crystal  space group  system  method  remark  minimum optical phonon frequency ω_min at the Γ point (imaginary modes negative) [1/cm]
MnFeCo3Ni3  #166  -  SevenNet-0 (machine-learned potential)  -  111.5
NbSe2  -  sheet, -1.2% biaxial strain in its plane  DFT (PBEsol)  -  131.1
HfNiGe2Si2  #22  -  SevenNet-0 (machine-learned potential)  -  -67.17
ReO3-type tungsten trioxide  -  (001) in-plane biaxial strain of -1.5%  DFT (PBE)  -  -336.4
vanadium disilicide  #139  same cell size and shape as MoSi2  DFT (PBEsol)  -  269.1
HgZnSeTe  #160  -  DFT (PBEsol)  -  20.14
monoclinic indium monoselenide  -  external pressure of 1.5 GPa  PBEsol+D3  doubtful  22.64
Mg6GeZnSe8  #12  -  MACE-MPA-0 (machine-learned potential)  -  37.98